DFT results

HSE06 on r²SCAN geometries gives an O atom (bonded to 1 In, 1 Ga and 1 Zn; 3.21 Å from the defect) at interstitial H (charge +1; as a hydroxyl; nearest metals In at 2.6 Å, In at 2.6 Å, Zn at 2.8 Å, Ga at 3.0 Å and Ga at 3.0 Å) in amorphous InGaZnO4 with a low mass density of 5.53 g cm⁻³ (remark: such values missed their lab check; a learned potential made the glass) a quadrupole coupling C_Q of ¹⁷O of 5.13 MHz.
RPA+rSE@PBEsol//r²SCAN+rVV10 gives SiMe3(NMe2) adsorbed on Si0.5Ge0.5(100)-(2×1), with one H on each dimer atom (not dissociated, surface concentration 0.82E14 cm-2) (remark: not checked against measurements; one random arrangement of the alloy) an adsorption energy (negative if bound) of -0.46 eV.
RPBE gives Pt at the coincidence-site interface joining Mo(001) to TiN(001) (one solute per 0.79 nm² of interface, lattice-matched at 8:9 surface cells with a 45° twist, mismatch strain of -0.7% and -0.7% taken up by TiN) (remark: not checked against measurements; an idealized interface, with no sites tried inside the TiN) a segregation energy from a substitutional site in bulk Mo (negative if bound) (most stable site) of -2.58 eV.
r2SCAN predicts that polar orthorhombic (Pca21) HfO2 with Cd on 6.25% of the cation sites and compensating vacancies on 3.12% of the O sites (zero stress, single Hf30Cd2O62 SQS, homogeneous polarization switching via Pbcm, O ions crossing the cation planes) (remark: the same calculation in r2SCAN+rVV10 missed its lab check; real films switch at far lower fields) has an intrinsic coercive field from the path's steepest slope (forward) of 19.6 MV/cm and an intrinsic coercive field from the path's steepest slope (backward) of 19.6 MV/cm.
harmonic transition-state theory on optB88-vdW//rev-vdW-DF2 gives the H-transfer step from adsorbed CH3CHC to the Ru(10-11) surface, CH3CHC* → CH2CHC* + H* (remark: the same calculation in rev-vdW-DF2 missed its lab check on barriers) a log10 of the forward rate constant in s⁻¹ (200 °C) of 9.7, a log10 of the forward rate constant in s⁻¹ (300 °C) of 10.2, a log10 of the forward rate constant in s⁻¹ (400 °C) of 10.5 and a log10 of the backward rate constant in s⁻¹ (300 °C, per site at unit coverages) of 7.1.
r2SCAN predicts that an O atom (bonded to 1 In and 3 Zn; 2.91 Å from the defect) at an O vacancy holding two H (charge 0; as two H on metals; the missing O was bonded to 2 In and 2 Zn; nearest metals Zn at 1.9 Å, Zn at 2.3 Å, In at 2.4 Å, In at 2.6 Å and Zn at 2.7 Å) in amorphous In-Zn oxide (In:Zn = 1:3) (remark: such values missed their lab check; a learned potential made the glass; includes a lasting rearrangement of the glass; the sign means little, as η is near 1) has a quadrupole coupling C_Q of ¹⁷O of 2.02 MHz and a field-gradient asymmetry η of 0.90.
B2GP-PLYP-D3(BJ)//ωB97X-D3(BJ) gives gaseous IrCl2Br⁺ (quartet, cation of: bromodichloroiridium) (remark: a ground state's spin is unsure) an electronic energy of the doublet relative to the quartet of -0.04 eV.
HSE06 predicts that interstitial O2 in a-Ga2O3 (site bordering a void, geometry at charge 0: spin-triplet O2, both O atoms without metal bonds) (remark: a learned potential made the glass; not checked against measurements, and a related check on crystals missed; one site in one model) has a transition level below conduction band (0/-2) of 0.48 eV, a transition level below conduction band (0/-1) of 0.16 eV and a transition level below conduction band (-1/-2) of 0.79 eV.